* Pt5 S3 Se5 Te2 (P3m1), oxygen dopant on a sulfur site (site 3 of 3), 1 out of 9: rVV10 density of states within about 0.4 eV of the Fermi energy 0.314 states/eV per atom
* Hf1 Ni11 P1 (C2/m), neutral nickel vacancy (next to 1 Hf, 12 Ni and 1 P), supercell of 26 atoms: HSEsol density of states within about 0.4 eV of the Fermi energy 0.674 states/eV per atom
* Al1 C3 Ti2 W2 (P63mc): HSE density of states within about 0.4 eV of the Fermi energy 0.211 states/eV per atom
* Ag1 Au2 Sn1 (P4/mmm): LDA (VWN) density of states within about 0.4 eV of the Fermi energy 0.302 states/eV per atom
* gamma-CuTi-type TiAg: LDA density of states within about 0.4 eV of the Fermi energy 0.601 states/eV per atom
* orthorhombic SrCuO2, hafnium dopant on a copper site, 1 out of 8: BEEF-vdW density of states within about 0.4 eV of the Fermi energy 0.295 states/eV per atom
* CdSn7O8 (Pmm2), neutral Sn vacancy (site 3 of 4), 32-atom cell: vdW-DF-C09 density of states within about 0.4 eV of the Fermi energy 0.153 states/eV per atom
* Sc3 Si2 Zn4 (P-62m): PBEsol+SOC density of states within about 0.4 eV of the Fermi energy 0.363 states/eV per atom
* La2ScPt4Ga3 (P-4m2), neutral Pt-on-Ga antisite (8-fold site), 30-atom cell: GGA-PBEsol density of states within about 0.4 eV of the Fermi energy 0.670 states/eV per atom
* Al3 Co1 (Cmcm): WC density of states within about 0.4 eV of the Fermi energy 0.312 states/eV per atom
* Cr1 S6 Sb2 (P-1): LDA density of states within about 0.4 eV of the Fermi energy 0.383 states/eV per atom, maximum local spin moment 2.461 μ_B
* Th3Pt4 (R-3), neutral Pt vacancy (site 3 of 3), 28-atom cell: HISS density of states within about 0.4 eV of the Fermi energy 0.491 states/eV per atom
* Ti3Si2 (P4/mbm): r²SCAN density of states within about 0.4 eV of the Fermi energy 0.735 states/eV per atom
* Pt1 S7 Sn2 Te1 V1 (Cm): LDA density of states within about 0.4 eV of the Fermi energy 0.455 states/eV per atom, spin polarisation in the vicinity of the Fermi level 37.84 %, maximum local spin moment 1.139 μ_B
* B2 Ba1 Ir1 Rh1 (I-4m2): r²SCAN density of states within about 0.4 eV of the Fermi energy 0.251 states/eV per atom
* θ-Al2Cu, tantalum dopant on a copper site, 25% Ta doping: WC density of states within about 0.4 eV of the Fermi energy 0.404 states/eV per atom